DFT results

tetragonal Sc$_2$MgPt$_9$ [P4/mmm, #123] by r²SCAN (remark: metallic, and in good metals electrons carry most of the heat) -> B/G 2.30, speed of longitudinal sound waves 4.51 km s⁻¹, transverse sound velocity 2.36 km s⁻¹, Debye velocity 2.64 km s⁻¹, T$_D$ 315 K, minimum lattice thermal conductivity 0.82 W m-1 K-1
Sc2Co2Ga3 [C2/m] by r²SCAN (remark: metallic, and in good metals electrons carry most of the heat) -> B/G 2.01, speed of longitudinal sound waves 5.39 km s⁻¹, transverse sound velocity 2.95 km s⁻¹, Debye velocity 3.29 km s⁻¹, T$_D$ 394 K, minimum lattice thermal conductivity 1.0 W m-1 K-1